Calculated properties

TiN(111) with a full O overlayer on the next-layer N sites, a third of it H-terminated, carrying O-MoOCl3* from MoOCl4 + O-H* → O-MoOCl3* + HCl, reaction MoOCl3* + H2 → MoHCl3(OH)*, 0.93 nm² cell
functional: r2SCAN+rVV10
remark: not checked against measurements; other bonds change too; the precursor's own reaction is doubtful
activation barrier (from the adsorbed state): 1.24 eV
transition-state energy (relative to the separated reactants): 1.16 eV
reaction energy (from the separated reactants to the adsorbed products, with the surface annealed): -0.14 eV

amorphous HfO2 with 6.7 OH per nm², reaction SiMe3(NHSiMe3) → SiMe3* + NHSiMe3* (with one of the surface's OH pulled off it and onto the Si, so that the unit has no bond to the surface; SiMe3(NHSiMe3) = hexamethyldisilazane), 1.19 nm² cell
functional: ωB97M-V//r2SCAN+rVV10
remark: r2SCAN+rVV10 missed its lab check on barriers; one patch of a glass that a learned potential made
activation barrier (from the adsorbed state): 1.11 eV
transition-state energy (relative to the separated reactants): -0.03 eV